Simulation summary

## Na2Yb(CO3)2F in C2/c
DFT-r2SCAN results
net moment: 0.1 μB per atom

## Y$_{2}$CaSb$_{2}$ in P4/mbm, tetragonal
r²SCAN+rVV10 results
reflectance (450 nm): 36 %
reflectance (550 nm): 37 %
reflectance (633 nm): 41 %
reflectance (650 nm): 41 %

## PdSeF$_{6}$ in R$\bar{3}$, rhombohedral
DFT-r2SCAN results
largest spin moment within a sphere: 1.39 μB

## Sn$_{6}$PdSr$_{2}$ in Amm2, orthorhombic
DFT-r2SCAN results
nearest neighbours (Pd–Sn): 2.65 Å
nearest neighbours (Sn–Sn): 2.84 Å
nearest neighbours (Sr–Sn): 3.44 Å

## Cu$_{5}$RhZr$_{6}$ in Cmmm, orthorhombic
DFT-r2SCAN results
states at the Fermi level: 0.76 per eV per atom

## Ca5Ti2N6 in C2/c
DFT-r2SCAN results
mean electron mass: 0.80 electron masses

## Pt$_{7}$Ru in Fm$\bar{3}$m, cubic
DFT-r2SCAN results
nearest neighbours (Pt–Pt): 2.78 Å
nearest neighbours (Ru–Pt): 2.78 Å

## MgCdPdF6 in P-31c, trigonal
DFT-r2SCAN results
electrons per atom (filled shells, Cd 4d): 10
band centre from the valence band top (filled shells, Cd 4d): -6.21 eV
electrons per atom (filled shells, Pd 4d): 8.3
band centre from the valence band top (filled shells, Pd 4d): -1.51 eV
electrons per atom (filled shells, F 2p): 5.8
band centre from the valence band top (filled shells, F 2p): -3.55 eV

## CoPt8Cu2 in C2/m
DFT-r2SCAN results
site moments (Co): 2.30 μB

## MoSr$_{2}$O$_{5}$ in C2/m, monoclinic
DFT-r2SCAN results
distance to the next valence band: 0.35 eV

## GaIn$_{3}$Ir$_{2}$Ca$_{2}$ in Cm, monoclinic
DFT-r2SCAN results
elastic constant (C11): 91.2 GPa
elastic constant (C12): 54.9 GPa
elastic constant (C13): 45.8 GPa
elastic constant (C22): 103 GPa
elastic constant (C23): 90.2 GPa
elastic constant (C33): 103 GPa

## Y10C3Bi4 in I4/mmm
r²SCAN+rVV10 results
resistivity times mean free path along worst axis: 59.8 ×10⁻¹⁶ Ω m²

## La5Cu4Ag in P4/mmm
DFT-r2SCAN results
interband ε2 (0.5 eV): 35
interband ε2 (0.75 eV): 26
interband ε2 (1 eV): 20
interband ε2 (1.25 eV): 16
interband ε2 (1.5 eV): 16
interband ε2 (2 eV): 14

## Ti$_{4}$MnSe$_{8}$ in C2/m, monoclinic
DFT-r2SCAN results
shear modulus: 33.3 GPa
Young's modulus: 80.4 GPa
Poisson ratio: 0.21
density: 5.21 g/cm³
hydrostatic bulk modulus: 43.8 GPa
universal anisotropy index: 0.63

## VCrPt14 in P4/mmm
DFT-r2SCAN results
states at Fermi level with spin-orbit coupling: 1.15 per eV per atom
cohesive energy with spin-orbit coupling: 5.24 eV/atom

## SnCuPtRh in F$\bar{4}$3m, cubic
DFT-r2SCAN results
plasma frequency: 5.69 eV
rms Fermi velocity: 5.14 ×10⁵ m/s
resistivity times mean free path: 9.52 ×10⁻¹⁶ Ω m²